Computed values

When orthorhombic NbW2MoSe8 in Pmm2, orthorhombic (-1% [001] uniaxial strain) is calculated with rev-vdW-DF2, the volume is 20.7 Å³/atom.

We ran r2SCAN on Ir2GeSi2 in I4/mmm (+2.25% biaxial strain in the (001) plane, other dimensions held) and found that its calculated band gap is 0.00 eV.

When a 2D form of TiSeTe is calculated with SevenNet-l3i5 (machine-learned potential), the mean in-plane Young's modulus of the sheet is 34.42 N/m.

We ran rigid-ion Morse (force field) on tetragonal ordered Ba0.5Sr0.5ZrO3 in P4/mmm, tetragonal (+1.6% [001] uniaxial strain) and found that its energy relative to the unstrained cell is 3.930 meV/atom and its uniaxial stress, positive in tension is 5.238 GPa.

We ran r2SCAN on cubic Hf3InN4 in Pm-3m, cubic and found that its formation energy is -1.34 eV/atom.

We ran PBE on monoclinic ordered YSc0.5In0.5N2 in Cm, monoclinic (-2.25% [100] uniaxial strain) and found that its electron effective mass is 0.38 m_e.

We ran SevenNet-l3i5 (machine-learned potential) on monoclinic Mg6ZnO7 in C2/m, monoclinic and found that its formation energy is -2.50 eV/atom.

We ran PBE on Hf4Ti4Si5 in Cmmm (-1.5% biaxial strain in the (001) plane) and found that its volume is 18.2 Å³/atom.